Computed values

wurtzite GaN, interstitial Pt, charge +3, spin 1/2, about C1 symmetry, nucleus: Ga with 4 N at 1.82 to 2.09 Å and 1 Pt at 2.40 Å, 2.4 Å from the atom with the most spin by r2SCAN on HSE06 geometries (remark: this charge is never the stable one) => e²qQ/h for ⁶⁹Ga -59.2 MHz, spin density integrated over the atom's Voronoi cell -0.003 electrons
beta-Ga2O3, Al–Ca complex (Al_Ga–Ca_Ga), charge 0, spin 1/2, on the Ga site with 6 O at a mean 2.00 Å and the Ga site with 6 O at a mean 2.00 Å, about C1 symmetry, nucleus: Ga with 4 O at 1.83 to 1.87 Å, 4.19 Å from the atom with the most spin by r2SCAN on HSE06 geometries => e²qQ/h for ⁶⁹Ga 14.7 MHz, spin density integrated over the atom's Voronoi cell 0.001 electrons